Simulation summary

- bare tungsten(110), reaction Mo(NMe2)4 → C8H23MoN4* + H* (by C-H scission; Mo(NMe2)4 = tetrakis(dimethylamido)molybdenum) at a full inhibitor layer of acetic acid (bound by AcOH → C2H3O2* + ½ H2; 7.4 per nm²), less one molecule per cell,, 1.48 nm² cell, gas at 10 Pa: transition-state theory on optB88-vdW//r2SCAN+rVV10 (remark: not checked against measurements; a product has no bond to the surface, and might desorb; an unconfirmed saddle; the inhibitors move aside, over an unknown barrier; with estimated vibrations) log10 of the back-reaction rate constant in s⁻¹ at 250 °C -0.5
- amorphous Si$_{3}$N$_{4}$ film surface with NH$_{2}$ and NH site densities of 4.3 and 4.3 nm⁻², respectively, reaction RuO4 → RuO4* (in which the surface's Si-N bond parts), 1.16 nm² cell, gas at 10 Pa: transition-state theory on r2SCAN+rVV10 (remark: this method missed its lab check on sticking probabilities; an unconfirmed saddle; its edge-sharing tetrahedra may be unusually reactive; its electronic state is in doubt; one patch of a glass that a learned potential made; the slab has a lower form; with estimated vibrations) log10 of the back-reaction rate constant in s⁻¹ at 250 °C -5.5
- amorphous HfO$_{2}$ surface with an OH density of 6.7 nm⁻², reaction O-H* + Hf(NEtMe)4 → O-Hf(NEtMe)3* + HNEtMe (Hf(NEtMe)4 = tetrakis(ethylmethylamido)hafnium) at a full inhibitor layer of acetylacetone (enol) (bound by Hacac + OH* → C5H7O2* + H2O; 3.3 per nm²), less one molecule per cell,, 1.19 nm² cell, gas at 10 Pa: transition-state theory on r2SCAN+rVV10 (remark: not checked against measurements; one patch of a glass that a learned potential made; with estimated vibrations) log10 of the back-reaction rate constant in s⁻¹ at 250 °C 12.6, log10 of the reaction probability per impingement at T = 250 °C -20.1
- bare TiN(100), reaction [C4H7O]* + Mo(NtBu)2(NMe2)2 → NMe2* + [C4H7O]Mo(NtBu)2(NMe2)* (Mo(NtBu)2(NMe2)2 = bis(tert-butylimido)bis(dimethylamido)molybdenum) at a full inhibitor layer of butanal (bound by butanal → C4H7O* + ½ H2; 5.6 per nm²), less one molecule per cell,, 1.78 nm² cell, gas at 10 Pa: transition-state theory on r2SCAN+rVV10 (remark: not checked against measurements; a product has no bond to the surface, and might desorb; an unconfirmed saddle; other bonds change too; with estimated vibrations) log10 of the back-reaction rate constant in s⁻¹ at 250 °C -2.2
- bare ruthenium(0001), reaction Hf(NMe2)4 → C8H23HfN4* + H* (by C-H scission; Hf(NMe2)4 = tetrakis(dimethylamido)hafnium) at a full inhibitor layer of acetic acid (bound by AcOH → C2H3O2* + ½ H2; 7.6 per nm²), less one molecule per cell,, 1.57 nm² cell, gas at 10 Pa: transition-state theory on rev-vdW-DF2//r2SCAN+rVV10 (remark: not checked against measurements; a product has no bond to the surface, and might desorb; an unconfirmed saddle; with estimated vibrations) log10 of the back-reaction rate constant in s⁻¹ at 250 °C 10.8
- amorphous SiO$_{2}$ surface with an OH density of 4.1 nm⁻², reaction O-H* + GeCl4 → O-GeCl3* + HCl, 1.45 nm² cell, gas at 10 Pa: transition-state theory on ωB97M-V//r2SCAN+rVV10 (remark: r2SCAN+rVV10 missed its lab check on sticking probabilities; a higher saddle may lie on the way; one patch of a glass that a learned potential made; the slab has a lower form) log10 of the back-reaction rate constant in s⁻¹ at 250 °C 4.7, log10 of the reaction probability per impingement at T = 250 °C -9.3